When hexagonal TiSiC₂(112̄0) surface (P6₃mc) (8.1 Å thick layer) is calculated with PW91, the VBM depth below vacuum is 4.03 eV.
When a neutral Te antisite on the Se site (next to 1 Al and 2 In) in a sheet of ordered InAlSe₁.₅Te₁.₅ (supercell of 20 atoms) is calculated with GGA-PBEsol (remark: doubtful), the VBM depth below vacuum is 5.31 eV.
When alpha-LiAlO₂(112̄0) surface (11.2 Å thick layer) is calculated with r²SCAN, the VBM depth below vacuum is 6.07 eV.
We ran PBE+D3 on trigonal InAl₂Sb₃(112̄0) surface (P3m1) (8.9 Å thick layer) and found that its VBM depth below vacuum is 4.80 eV.
When the (001) surface of LaYO3 (C2/m) (5.7 Å film) is calculated with r²SCAN, the VBM depth below vacuum is 5.15 eV.
We ran BLYP on the (110) surface of half-Heusler ScPdSb (F-43m) (8.9 Å film) and found that its VBM depth below vacuum is 3.56 eV.
We ran PBE+D3(BJ) on a sheet of InSb3Te6 (Cm) (2 layers) (remark: doubtful) and found that its VBM depth below vacuum is 4.71 eV.
When the (110) surface of SnPtSe4 (Imma) (5.4 Å film) is calculated with GGA-PBE, the VBM depth below vacuum is 5.29 eV.